DFT results

Within HSE06, tetragonal Rh2NiSb (I4/mmm, #139) (remark: without LO-TO splitting) is found to have a highest Γ-point phonon frequency of 223 cm⁻¹. Within HSE06, orthorhombic Ca6PtAg (Amm2, #38) is found to have a calculated bandgap of 0.00 eV. Within SevenNet-l3i5 (machine-learned potential), tetragonal Zr2TiSb (P4/mmm, #123) is found to have a lowest zone-center optical phonon frequency (negative if imaginary) of 46.32 cm⁻¹. monoclinic ordered SiTe0.5S1.5 (Cm, #8) was studied in r2SCAN+D3(BJ), where its S–neighbour distance averaged over the 2 closest atoms equals 2.140 Å and its Te–neighbour distance averaged over the 2 closest atoms equals 2.489 Å.